According to r2SCAN+rVV10//rev-vdW-DF2, the reaction Ni(tmeda)Cl* → Ni(tmeda)* + Cl* on Al-terminated Ni2Al3(10-11) (tmeda: tetramethylethylenediamine) (remark: the same calculation in rev-vdW-DF2 missed its lab check) has an activation barrier from the adsorbed reactant of 0.30 eV.
At the r2SCAN+rVV10 level, Zr(NEtMe)4 adsorbed on Si(111), with one Cl on each top Si atom (coverage 0.65 per nm², intact) (remark: the gap nearly closes, so it's sensitive to the cell and method) shows a deformation energy of the surface of 0.00 eV, a deformation energy of the adsorbate of 0.06 eV, an interaction energy of the deformed adsorbate and surface of -0.73 eV and a nonlocal dispersion term of the adsorption energy of -0.56 eV.
According to r²SCAN, an O atom (bonded to 3 In; 3.76 Å from the defect) at an O vacancy with one H 2.6 Å away (charge -1; as H on metal; the missing O was bonded to 3 In and 1 Zn; the metals nearest to the vacant site are Ga at 1.7 Å, In at 1.7 Å, In at 2.5 Å, In at 2.9 Å and Zn at 3.2 Å) in a-InGaZnO (In:Ga:Zn = 4:1:1) (remark: not checked against measurements; a learned potential made the glass; metals trap two of the electrons, and in HSE06 such forms are almost never as stable as charge +1; without the cell's charged background, about 0.2 eV higher per unit of positive charge; with the core hole its sign may differ) has an initial-state O 1s binding-energy shift (relative to its element's mean in the defect-free film) of -0.42 eV and an initial-state O 1s binding-energy shift (relative to the same atom without the defect) of -0.06 eV.
According to r2SCAN on r2SCAN+rVV10 geometries, a Ti atom (in C9H21O3Ti; bonded to 3 O, and to 3 O of the surface) of the adsorbed product of the step O-H* + Ti(OiPr)4 → O-Ti(OiPr)3* + iPrOH on hydroxylated monoclinic HfO2(-111), with 2.3 terminal OH, 2.3 bridging OH and 2.3 H2O per nm² (coverage 0.76 per nm²) (remark: the product may have lower forms) has a Bader charge of Ti (ground state) of 2.29 e, a Bader charge of Ti (with the core hole, counting its charge) of 2.06 e and an adsorbate's gain of Bader electrons with the core hole (which overstates the charge transfer) of 0.48.
According to r2SCAN+rVV10, the reaction Cl* + SiMe3* → SiMe3Cl (ligand's removal by a reducing agent's fragment; following SiMe3Cl → SiMe3* + Cl*; the grafted Si is bonded to one Rh of the surface) on adsorbate-free Rh(111) (0.99 nm² cell) (remark: not checked against measurements; r2SCAN+rVV10's magnetism here may be an artefact) has a reaction energy (to the separated products) of 1.88 eV, a reaction energy (to the adsorbed products, before desorption) of 0.99 eV and a desorption energy of the gaseous product of 0.89 eV.
At the HSE06 level, interstitial B atom in the vicinity of the SiO2/Si3N4 interface (1.1 Å into the amorphous Si3N4 from interface 2, bonded to 1 N + 2 O at charge +3, bonded to 1 N + 1 O + 1 Si at charge -1) (remark: one site in one model) shows a net spin moment (charge state 0) of 1 μB, a length of the B atom's shortest bond, to O (charge state 0) of 1.355 Å, an intrinsic atomic orbital (IAO) charge of the B atom (charge state 0) of -0.03 e and a largest Hirshfeld spin of one atom, on Si (charge state 0) of 0.31 μB.
At the HSE06 level, Cd at the Al position in sapphire (Al2O3) (charge +1, spin 1, about C3 symmetry, nucleus: O with 4 Al at 1.85 to 2.00 Å, 3.81 Å from the atom with the most spin, mean of 3 alike) shows a net p spin on the atom (in its PAW sphere) of 0.028 electrons.
At the rev-vdW-DF2 level, SiHCl2 adsorbed on Si-terminated Mo3Si(110) precovered with 8.9 Si per nm² (1.35 nm² cell) shows a shortest bond from adsorbate Si to surface Si of 2.34 Å, a longest Cl-Si bond length within the adsorbate of 2.07 Å and a Si-H bond length within the adsorbate of 1.49 Å.